- cubic BaSrCaRuO<sub>6</sub> (F-43m, No. 216): SevenNet-0 (machine-learned potential) (remark: not the ground state) maximum phonon frequency at Γ (simulation cell) 728.1 1/cm
- La2Zn3Ag5 (C2): PET-OMat-S (machine-learned potential) maximum phonon frequency at Γ (simulation cell) 185.6 1/cm
- aluminium chloride (AlCl3) (R-3, #148): rev-vdW-DF2 maximum phonon frequency at Γ (simulation cell) 435.8 1/cm
- orthorhombic MgHg<sub>4</sub>Se<sub>3</sub>STe (C222<sub>1</sub>, No. 20): SevenNet-0+D3(BJ) (machine-learned potential) maximum phonon frequency at Γ (simulation cell) 329.4 1/cm, mixing enthalpy with respect to I-4m2 MgHg<sub>4</sub>S<sub>4</sub>Te and I-4m2 MgHg<sub>4</sub>Se<sub>4</sub>Te -13.89 meV per atom